Calculated properties

We ran r2SCAN+rVV10 on double perovskite SmNaCs2Cl6 and found that its ratio of bulk modulus to shear modulus is 1.78, its compressional wave velocity is 3.47 km/s, its shear wave velocity is 1.96 km/s, its Debye velocity is 2.18 km/s, its TD is 207 K and its minimum phonon thermal conductivity is 0.42 W/mK.

We ran r²SCAN on Sn2Ni9Nb in P4/mmm (remark: metallic, and in good metals electrons carry most of the heat) and found that its ratio of bulk modulus to shear modulus is 2.20, its compressional wave velocity is 5.76 km/s, its shear wave velocity is 3.06 km/s, its Debye velocity is 3.42 km/s, its TD is 441 K and its minimum phonon thermal conductivity is 1.2 W/mK.

We ran r²SCAN on YVSi in P4/nmm (remark: metallic, and in good metals electrons carry most of the heat) and found that its ratio of bulk modulus to shear modulus is 1.71, its compressional wave velocity is 6.08 km/s, its shear wave velocity is 3.49 km/s, its Debye velocity is 3.87 km/s, its TD is 432 K and its minimum phonon thermal conductivity is 1.0 W/mK.

When Ba3CrSb2O9 in P-3m1 is calculated with r2SCAN+U (remark: metallic, and in good metals electrons carry most of the heat), the ratio of bulk modulus to shear modulus is 1.56, the compressional wave velocity is 6.39 km/s, the shear wave velocity is 3.75 km/s, the Debye velocity is 4.16 km/s, the TD is 516 K and the minimum phonon thermal conductivity is 1.3 W/mK.

When manganese(IV) carbonate (Mn(CO3)2) in P2_1/c is calculated with r2SCAN+U, the ratio of bulk modulus to shear modulus is 1.31, the compressional wave velocity is 5.81 km/s, the shear wave velocity is 3.58 km/s, the Debye velocity is 3.94 km/s, the TD is 544 K and the minimum phonon thermal conductivity is 1.5 W/mK.

We ran r²SCAN on IrWB4 in P-6m2 (remark: metallic, and in good metals electrons carry most of the heat) and found that its ratio of bulk modulus to shear modulus is 1.63, its compressional wave velocity is 6.81 km/s, its shear wave velocity is 3.95 km/s, its Debye velocity is 4.39 km/s, its TD is 619 K and its minimum phonon thermal conductivity is 1.8 W/mK.

We ran r²SCAN on TiLa2SrN4 in Cmcm and found that its ratio of bulk modulus to shear modulus is 2.46, its compressional wave velocity is 5.33 km/s, its shear wave velocity is 2.74 km/s, its Debye velocity is 3.07 km/s, its TD is 350 K and its minimum phonon thermal conductivity is 0.89 W/mK.

We ran r²SCAN on Mg2PdZn5 in I4/mmm (remark: metallic, and in good metals electrons carry most of the heat) and found that its ratio of bulk modulus to shear modulus is 4.69, its compressional wave velocity is 4.10 km/s, its shear wave velocity is 1.67 km/s, its Debye velocity is 1.89 km/s, its TD is 227 K and its minimum phonon thermal conductivity is 0.67 W/mK.